First-principles data

Q: What does DFT (r2SCAN) give for tetragonal HfPdPtCu in I-4m2?
A: The resistivity–mean free path product along the worst axis is 19.0 ×10⁻¹⁶ Ω m².

Q: What does DFT (r2SCAN) give for orthorhombic Hf₃Ir₆Si₅ in Pmmn?
A: The resistivity–mean free path product along the worst axis is 93.3 ×10⁻¹⁶ Ω m².

Task: estimate the DFT (r2SCAN) result for Co2Pd in Pnma.
Answer: resistivity–mean free path product along the worst axis 13.1 ×10⁻¹⁶ Ω m² and current spin polarisation P 79 %

Task: estimate the DFT (r2SCAN) result for orthorhombic Co₂NiSi₂ in Pmma.
Answer: resistivity–mean free path product along the worst axis 30.8 ×10⁻¹⁶ Ω m² and current spin polarisation P -3 %

Task: estimate the DFT (r2SCAN) result for tetragonal CrFe₄Al₃ in P4/mmm.
Answer: resistivity–mean free path product along the worst axis 27.5 ×10⁻¹⁶ Ω m²

Task: estimate the DFT (r2SCAN) result for tetragonal MgZrCoRh in P4mm.
Answer: resistivity–mean free path product along the worst axis 63.6 ×10⁻¹⁶ Ω m²

Q: What does DFT (r2SCAN) give for hexagonal Mg₃Rh₃Zn₂B in P-62m?
A: The resistivity–mean free path product along the worst axis is 21.6 ×10⁻¹⁶ Ω m².

Task: estimate the DFT (r2SCAN) result for trigonal BiPtGaO₆ in P-31c.
Answer: resistivity–mean free path product along the worst axis 118 ×10⁻¹⁶ Ω m²

Task: estimate the DFT (r2SCAN) result for Sc3Rh4Ga in R-3m.
Answer: resistivity–mean free path product along the worst axis 51.4 ×10⁻¹⁶ Ω m²

Q: What does DFT (r2SCAN) give for monoclinic Ir₂GeSi in P2₁/m?
A: The resistivity–mean free path product along the worst axis is 27.9 ×10⁻¹⁶ Ω m².

Q: What does DFT (r2SCAN) give for orthorhombic BaCuVS₃ in Cmcm?
A: The resistivity–mean free path product along the worst axis is 829 ×10⁻¹⁶ Ω m² and the current spin polarisation P is 100 %.

Q: What does DFT (r2SCAN) give for orthorhombic Y₃Mg₂Ir₂PdZn in Amm2?
A: The resistivity–mean free path product along the worst axis is 21.8 ×10⁻¹⁶ Ω m².

Q: What does r2SCAN+rVV10 give for monoclinic Ti₃Te₄ in C2/m?
A: The resistivity–mean free path product along the worst axis is 124 ×10⁻¹⁶ Ω m² and the current spin polarisation P is 2 %.

Task: estimate the DFT (r2SCAN) result for orthorhombic Cu₂SiSe₃ in Imm2.
Answer: resistivity–mean free path product along the worst axis 899 ×10⁻¹⁶ Ω m²

Task: estimate the DFT (r2SCAN) result for monoclinic Sc₃Co₂Si₄ in C2/m.
Answer: resistivity–mean free path product along the worst axis 36.6 ×10⁻¹⁶ Ω m²

Task: estimate the DFT (r2SCAN) result for tetragonal La₂Pt₄AuGe₃ in P-4m2.
Answer: resistivity–mean free path product along the worst axis 39.6 ×10⁻¹⁶ Ω m²

Q: What does DFT (r2SCAN) give for CaHfPd6 in P4/mmm?
A: The resistivity–mean free path product along the worst axis is 18.3 ×10⁻¹⁶ Ω m².

Q: What does DFT (r2SCAN) give for monoclinic Ti₂Pt₄Zn₃ in C2/m?
A: The resistivity–mean free path product along the worst axis is 33.2 ×10⁻¹⁶ Ω m².

Task: estimate the DFT (r2SCAN) result for tetragonal Ni₂RuZnN in P4/mmm.
Answer: resistivity–mean free path product along the worst axis 33.5 ×10⁻¹⁶ Ω m² and current spin polarisation P 18 %

Task: estimate the DFT (r2SCAN) result for tetragonal LaCu₄P₃ in P4/mmm.
Answer: resistivity–mean free path product along the worst axis 16.5 ×10⁻¹⁶ Ω m²

Q: What does DFT (r2SCAN) give for orthorhombic Li₅ScPd₆ in Cmmm?
A: The resistivity–mean free path product along the worst axis is 17.6 ×10⁻¹⁶ Ω m².

Task: estimate the DFT (r2SCAN) result for orthorhombic MgZrNi in Cmcm.
Answer: resistivity–mean free path product along the worst axis 28.6 ×10⁻¹⁶ Ω m²

Task: estimate the DFT (r2SCAN) result for orthorhombic NdCo₂In in Pmma.
Answer: resistivity–mean free path product along the worst axis 30.6 ×10⁻¹⁶ Ω m² and current spin polarisation P 44 %

Q: What does DFT (r2SCAN) give for tetragonal Y₅As₄S in I4/m?
A: The resistivity–mean free path product along the worst axis is 33.0 ×10⁻¹⁶ Ω m².

Q: What does DFT (r2SCAN) give for rhombohedral Mn₄Ni₈Ga₃Ge in R-3m?
A: The resistivity–mean free path product along the worst axis is 10.4 ×10⁻¹⁶ Ω m² and the current spin polarisation P is 69 %.

Task: estimate the DFT (r2SCAN) result for orthorhombic CaYGa in Pnma.
Answer: resistivity–mean free path product along the worst axis 278 ×10⁻¹⁶ Ω m²

Q: What does DFT (r2SCAN) give for rhombohedral BaSrCa₂Au₄ in R-3m?
A: The resistivity–mean free path product along the worst axis is 29.1 ×10⁻¹⁶ Ω m².

Q: What does r2SCAN+rVV10 give for rhombohedral Rb₄Ce₃HfSe₈ in R-3m?
A: The resistivity–mean free path product along the worst axis is 110 ×10⁻¹⁶ Ω m² and the current spin polarisation P is 57 %.

Task: estimate the DFT (r2SCAN) result for orthorhombic CaNi₂In₅ in Immm.
Answer: resistivity–mean free path product along the worst axis 23.5 ×10⁻¹⁶ Ω m²

Q: What does DFT (r2SCAN) give for orthorhombic LaRuC₂ in Amm2?
A: The resistivity–mean free path product along the worst axis is 150 ×10⁻¹⁶ Ω m².

Task: estimate the DFT (r2SCAN) result for tetragonal LaScB₁₂ in P4/mmm.
Answer: resistivity–mean free path product along the worst axis 23.9 ×10⁻¹⁶ Ω m²

Q: What does DFT (r2SCAN) give for tetragonal CaNi₂AsP in I4mm?
A: The resistivity–mean free path product along the worst axis is 14.2 ×10⁻¹⁶ Ω m².